First-principles data

Within r2SCAN meta-GGA, La substituting for Sc (site 1 of 2) in Sc3Te4 (space group Cmmm) (1 in 12) is found to have a DOS within ~0.4 eV of E_F of 0.412 states/eV per atom. cubic GaRhFeRu(110) (space group F-43m, No. 216) (4.2 Å slab) was studied in HSE06 hybrid DFT, where its calculated band gap E_g equals 0.00 eV. Within MACE-MPA-0 (machine-learned potential), tetragonal MgBa2S2I2 (space group I4/mmm, No. 139) is found to have a mean atomic volume of 32.6 Å^3/atom. Within DFT (PBEsol), trigonal Ni8Mn3Sc (space group P3m1, No. 156) is found to have a DOS within ~0.4 eV of E_F of 0.929 states/eV per atom, a spin polarisation near the Fermi level of -32.97 % and a highest spin magnetic moment among all atomic sites of 3.653 μB. monoclinic Ag2BeSiTe2Se2 (space group C2, No. 5) was studied in r2SCAN meta-GGA, where its mean atomic volume equals 25.1 Å^3/atom. Within PBEsol+SOC, Mo substituting for Ni in 2H-BaNiO3 (space group P63/mmc) (1 in 6) is found to have a net μ_spin per cell of 1.999 μB, a highest spin magnetic moment among all atomic sites of 0.618 μB and a largest magnitude of the atomic orbital moment μ_L of 0.047 μB. tetragonal Al3IrFe2 (space group P4/mmm, No. 123) was studied in r2SCAN meta-GGA, where its DOS within ~0.2 eV of E_F equals 0.594 states/eV per atom, its spin polarisation near the Fermi level equals -69.68 %, its elastic modulus C33 equals 348.1 GPa, its elastic modulus C44 equals 148.0 GPa and its highest spin magnetic moment among all atomic sites equals 0.846 μB. tetragonal CuCo2Zr2(101) (space group P4/mbm, No. 127) (12.2 Å slab) was studied in HSE06 hybrid DFT, where its calculated band gap E_g equals 0.00 eV. trigonal Ti2TaSiC4 (space group P3m1, No. 156) was studied in rev-vdW-DF2, where its DOS within ~0.4 eV of E_F equals 0.247 states/eV per atom. CuHg2AlSe4 (space group Pmn21) was studied in PET-OMat-S (machine-learned potential), where its mean atomic volume equals 26.2 Å^3/atom. monoclinic NaK2H3Cl6 (space group C2/m, No. 12) was studied in TM, where its calculated band gap E_g equals 5.35 eV. Within DFT (PBEsol), orthorhombic PtSnS2Te2 (space group Imm2, No. 44) is found to have a lowest optical-branch frequency at the BZ center (negative for an imaginary mode) of 46.23 cm⁻¹.